DFT results

Compound & Space group & Functional & Remark & E$_{mix}$ (ref. RhPSe and RhPS, both P213) [meV per atom] \\
\hline
Rh2P2SeS & P21 & DFT (LDA) & doubtful: it includes the strain energy of another functional's geometry & 14.89 \\